Calculated properties

the aqueous cleavage of the Si-H bond of Si(OSiH3)2(SiH3)-H (a cluster model of silicon's native oxide) by NH2O⁻, 3 further explicit waters, etchant at 1 mol/L, an alternative to the lowest path found, associative path
functional: ωB97M-V/C-PCM//B3LYP-D4
remark: this method missed its lab check; rough, as a constrained structure stands in for a saddle
largest free energy barrier at 25 °C measured from the reactants or any preceding minimum: 51.7 kJ mol⁻¹

H3O⁺-assisted hydrolysis of Hf(OH)F2–OHf(OH)3 (a cluster mimicking HfO2) at the Hf–O bond in water, 3 extra explicit H2O, [etchant] = 1 M, hydrolysis pathway
functional: ωB97M-V/SMD//B3LYP-D4
remark: this method missed its lab check; the metal has fewer neighbors than in many solids, so may react far more easily than its film; the metal may hold too few waters; ωB97M-V's barriers on metals are below measured ones; forms with a further bridge, which can be much lower, were left out
largest free energy barrier at 25 °C measured from the reactants or any preceding minimum: 69.7 kJ mol⁻¹
common logarithm of the transition-state theory (TST) rate per bond per second in 1 molar etchant at 25 °C: 0.6

OH⁻-mediated Si–N bond breaking in the SiF3-NHSiH3 cluster model of silicon nitride in water, with 6 extra explicit water molecules and 1 M etchant, via an associative route
functional: LC-ωPBE-D3(BJ)/SMD//B3LYP-D4
remark: this method missed its lab check; ωB97M-V's Si-N barriers are far below those from measured etch rates
largest free energy barrier at 25 °C measured from the reactants or any preceding minimum: 53.3 kJ mol⁻¹
common logarithm of the transition-state theory (TST) rate per bond per second in 1 molar etchant at 25 °C: 3.5

SiH(SiH3)2-H + H2O2 reaction (aqueous Si-H oxidation, cluster model of Si), concerted oxidation pathway, an alternative to the lowest one located, 2 additional explicit waters, etchant concentration 1 mol/L
functional: LC-ωPBE-D3(BJ)/SMD//B3LYP-D4
remark: this method missed its lab check; a closed shell was kept, though an open one is lower
largest free energy barrier at 25 °C measured from the reactants or any preceding minimum: 206.8 kJ mol⁻¹

hydrolytic Si–N scission mediated by aqueous HF in a Si(NHSiH3)3-NH2 cluster representing silicon nitride, with 3 extra explicit water molecules and 1 M etchant, via an associative route
functional: ωB97M-V/C-PCM//B3LYP-D4
remark: this method missed its lab check; another of the molecules may react from a side branch more easily; ωB97M-V's Si-N barriers are far below those from measured etch rates
largest free energy barrier at 25 °C measured from the reactants or any preceding minimum: 45.8 kJ mol⁻¹
common logarithm of the transition-state theory (TST) rate per bond per second in 1 molar etchant at 25 °C: 4.8

rupture of the Ti–N bond of Ti(OH)3-NHTi(OH)3 (a molecular model of the oxidised surface of titanium nitride) by the HF2⁻ anion in water, 3 additional explicit waters, etchant concentration 1 mol/L, via initial coordination of the entering group to the metal
functional: PBE0-D3(BJ)/SMD//B3LYP-D4
remark: this method missed its lab check; the metal has fewer neighbors than in many solids, so may react far more easily than its film; the metal may hold too few waters; ωB97M-V's barriers on metals are below measured ones; forms with a further bridge, which can be much lower, were left out
largest free energy barrier at 25 °C measured from the reactants or any preceding minimum: 12.3 kJ mol⁻¹
common logarithm of the transition-state theory (TST) rate per bond per second in 1 molar etchant at 25 °C: 10.6

aqueous hydrolysis, with H3PO4 assisting, of the Si-O bond joining Si(OH)3 and OSi(CH3)3 in a silylated-oxide or low-k-film cluster model, 3 extra explicit H2O, [etchant] = 1 M, associative alternative to the lowest pathway found
functional: PBE0-D3(BJ)/SMD//B3LYP-D4
remark: this method missed its lab check; a structure keeps a stray imaginary mode; the vibrations don't confirm a saddle
largest free energy barrier at 25 °C measured from the reactants or any preceding minimum: 84.1 kJ mol⁻¹

aqueous cleavage of the Si-O bond of Si(OH)2-O in the ring Si(OH)2O(SiH2O)3 (a cluster model of SiO2) by HF with HCl, 3 more waters included explicitly, 1 mol dm⁻³ etchant with its components already associated, proceeds associatively, not by the lowest path found
functional: LC-ωPBE-D3(BJ)/SMD//B3LYP-D4
remark: this method missed its lab check
largest free energy barrier at 25 °C measured from the reactants or any preceding minimum: 61.0 kJ mol⁻¹

the aqueous cleavage of the Si-N bond of SiF3-N(CH3)2 (a cluster model of SiCN) by water, 3 further explicit waters, in pure water, an alternative to the lowest path found, associative path
functional: LC-ωPBE-D3(BJ)/SMD//B3LYP-D4
remark: this method missed its lab check; a structure keeps a stray imaginary mode; ωB97M-V's Si-N barriers are far below those from measured etch rates
largest free energy barrier at 25 °C measured from the reactants or any preceding minimum: 51.8 kJ mol⁻¹

the aqueous cleavage of the Si-C bond of Si(OH)3-CH3 (a cluster model of a low-k organosilicate) by OH⁻, 4 further explicit waters, etchant at 1 mol/L, associative path
functional: LC-ωPBE-D3(BJ)/SMD//B3LYP-D4
remark: this method missed its lab check; B3LYP-D4 and ωB97M-V disagree, so the saddle may be misplaced
largest free energy barrier at 25 °C measured from the reactants or any preceding minimum: 147.1 kJ mol⁻¹
common logarithm of the transition-state theory (TST) rate per bond per second in 1 molar etchant at 25 °C: -13.0

HF attack on a SiF3-OSiH3 cluster representing SiO2 with Si–O bond rupture in aqueous medium, no additional explicit waters, 1 M etchant, associative pathway
functional: ωB97M-V/SMD//B3LYP-D4
remark: this method missed its lab check
largest free energy barrier at 25 °C measured from the reactants or any preceding minimum: 102.0 kJ mol⁻¹
common logarithm of the transition-state theory (TST) rate per bond per second in 1 molar etchant at 25 °C: -5.1
per-bond log_10(k_TST/L mol⁻¹ s⁻¹) at 25 °C in the dilute limit: -5.1

the aqueous oxidation of the Si-H bond of SiH-H on an edge of a ten-atom cage cut from silicon and capped with H, as on a (100) face (a cluster model of silicon) by H2O2 with HF, 3 further explicit waters, etchant at 1 mol/L, its parts already together, one-step oxidation
functional: LC-ωPBE-D3(BJ)/SMD//B3LYP-D4
remark: this method missed its lab check
largest free energy barrier at 25 °C measured from the reactants or any preceding minimum: 157.1 kJ mol⁻¹
log₁₀(k_TST/s⁻¹) per bond (25 °C, [preassociated etchant] = 1 M): -14.7

aqueous-phase scission of the tin–oxygen bond in SnF3-OSn(OH)3 (a molecular model for SnO2) by the OH⁻ ion, 3 extra explicit H2O, [etchant] = 1 M, hydrolysis pathway
functional: ωB97M-V/C-PCM//B3LYP-D4
remark: this method missed its lab check; the metal has fewer neighbors than in many solids, so may react far more easily than its film; the metal may hold too few waters; ωB97M-V's barriers on metals are below measured ones; forms with a further bridge, which can be much lower, were left out
largest free energy barrier at 25 °C measured from the reactants or any preceding minimum: 76.6 kJ mol⁻¹
common logarithm of the transition-state theory (TST) rate per bond per second in 1 molar etchant at 25 °C: -0.6

aqueous Si(OH)3-NHSi(CH3)3 + HF + H3O⁺ reaction (Si–N cleavage, SiCN cluster model), 3 additional explicit water molecules, 1 M preassociated etchant, associative pathway
functional: LC-ωPBE-D3(BJ)/SMD//B3LYP-D4
remark: this method missed its lab check; ωB97M-V's Si-N barriers are far below those from measured etch rates
largest free energy barrier at 25 °C measured from the reactants or any preceding minimum: 40.3 kJ mol⁻¹
log₁₀(k_TST/s⁻¹) per bond (25 °C, [preassociated etchant] = 1 M): 5.7

H3O⁺-assisted hydrolysis of InCl2(H2O)–PH2 (a cluster mimicking InP) at the In–P bond in water, 3 extra explicit H2O, [etchant] = 1 M, hydrolysis pathway
functional: r2SCAN-D4/SMD//B3LYP-D4
remark: this method missed its lab check; the metal has fewer neighbors than in many solids, so may react far more easily than its film; the metal may hold too few waters; ωB97M-V's barriers on metals are below measured ones
largest free energy barrier at 25 °C measured from the reactants or any preceding minimum: 51.9 kJ mol⁻¹
common logarithm of the transition-state theory (TST) rate per bond per second in 1 molar etchant at 25 °C: 3.7

wet-etch step in which H2O2 cleaves the In-N bond of In(OH)F(H2O)-NHIn(OH)2(H2O), a cluster representing InN, in water without breaking its own O-O bond, 3 additional explicit waters, etchant concentration 1 mol/L, via initial coordination of the entering group to the metal
functional: r2SCAN-D4/SMD//B3LYP-D4
remark: this method missed its lab check; the metal has fewer neighbors than in many solids, so may react far more easily than its film; the metal may hold too few waters; ωB97M-V's barriers on metals are below measured ones; forms with a further bridge, which can be much lower, were left out
effective activation Gibbs energy at 25 °C (maximum rise above the lowest preceding minimum, reactants and off-path minima included): 62.5 kJ mol⁻¹
common logarithm of the transition-state theory (TST) rate per bond per second in 1 molar etchant at 25 °C: 1.8

the aqueous cleavage of the Si-O bond of Si(CH3)2(OH)-OSiH3 (a cluster model of a low-k organosilicate) by H2F3⁻, 3 further explicit waters, etchant at 1 mol/L, associative path
functional: PBE0-D3(BJ)/SMD//B3LYP-D4
remark: this method missed its lab check
largest free energy barrier at 25 °C measured from the reactants or any preceding minimum: 78.0 kJ mol⁻¹
common logarithm of the transition-state theory (TST) rate per bond per second in 1 molar etchant at 25 °C: -0.9

the aqueous cleavage of the Si-O bond of Si(SiH3)3-OH (a cluster model of silicon) by OH⁻, 3 further explicit waters, etchant at 1 mol/L, associative path
functional: LC-ωPBE-D3(BJ)/SMD//B3LYP-D4
remark: this method missed its lab check
largest free energy barrier at 25 °C measured from the reactants or any preceding minimum: 57.0 kJ mol⁻¹
common logarithm of the transition-state theory (TST) rate per bond per second in 1 molar etchant at 25 °C: 2.8

the aqueous oxidation of the Si-Si bond of SiH(SiH3)F-SiH3 (a cluster model of silicon) by HO2⁻, 3 further explicit waters, etchant at 1 mol/L, multistep oxidation
functional: PBE0-D3(BJ)/SMD//B3LYP-D4
remark: this method missed its lab check; another of the molecules may react from a side branch more easily
largest free energy barrier at 25 °C measured from the reactants or any preceding minimum: 25.1 kJ mol⁻¹
common logarithm of the transition-state theory (TST) rate per bond per second in 1 molar etchant at 25 °C: 8.4

aqueous-phase scission of the scandium–oxygen bond in ScCl2(H2O)-OSc(OH)2(H2O) (a molecular model for Sc2O3) by the F⁻ ion, 3 additional explicit waters, etchant concentration 1 mol/L, via initial coordination of the entering group to the metal
functional: LC-ωPBE-D3(BJ)/SMD//B3LYP-D4
remark: this method missed its lab check; another path, with a much lower barrier, may be taken instead; the metal has fewer neighbors than in many solids, so may react far more easily than its film; the metal may hold too few waters; ωB97M-V's barriers on metals are below measured ones; forms with a further bridge, which can be much lower, were left out
largest free energy barrier at 25 °C measured from the reactants or any preceding minimum: 48.5 kJ mol⁻¹
common logarithm of the transition-state theory (TST) rate per bond per second in 1 molar etchant at 25 °C: 4.3

the aqueous cleavage of the Sn-O bond of Sn(OH)F2-OSn(OH)3 (a cluster model of SnO2) by OH⁻, 3 further explicit waters, etchant at 1 mol/L, hydrolysis
functional: r2SCAN-D4/SMD//B3LYP-D4
remark: this method missed its lab check; the metal has fewer neighbors than in many solids, so may react far more easily than its film; the metal may hold too few waters; ωB97M-V's barriers on metals are below measured ones; forms with a further bridge, which can be much lower, were left out
largest free energy barrier at 25 °C measured from the reactants or any preceding minimum: 56.7 kJ mol⁻¹
common logarithm of the transition-state theory (TST) rate per bond per second in 1 molar etchant at 25 °C: 2.9

aqueous-phase Si–N bond cleavage by H2O, assisted by H3PO4, at the SiF2-NH linkage of the ring SiF2NH(SiH2NH)2 (cluster model of silicon nitride), with 3 extra explicit water molecules and 1 M etchant, via an associative route
functional: r2SCAN-D4/SMD//B3LYP-D4
remark: this method missed its lab check; ωB97M-V's Si-N barriers are far below those from measured etch rates
largest free energy barrier at 25 °C measured from the reactants or any preceding minimum: 72.6 kJ mol⁻¹
common logarithm of the transition-state theory (TST) rate per bond per second in 1 molar etchant at 25 °C: 0.1

the aqueous cleavage of the Si-Br bond of Si(SiH3)3-Br (a cluster model of silicon after a halogen's etch) by F⁻, 2 further explicit waters, etchant at 1 mol/L, associative path
functional: ωB97M-V/SMD//B3LYP-D4
remark: this method missed its lab check; rough, as its top isn't a saddle
largest free energy barrier at 25 °C measured from the reactants or any preceding minimum: 26.1 kJ mol⁻¹
common logarithm of the transition-state theory (TST) rate per bond per second in 1 molar etchant at 25 °C: 8.2

aqueous H2O2 + HCl oxidation of the Si–H bond of SiF3-H, extra explicit H2O: 3, etchant: 1 M and preassociated, oxidation: multistep
functional: ωB97M-V/C-PCM//B3LYP-D4
remark: this method missed its lab check
largest free energy barrier at 25 °C measured from the reactants or any preceding minimum: 107.3 kJ mol⁻¹
log₁₀(k_TST/s⁻¹) per bond (25 °C, [preassociated etchant] = 1 M): -6.0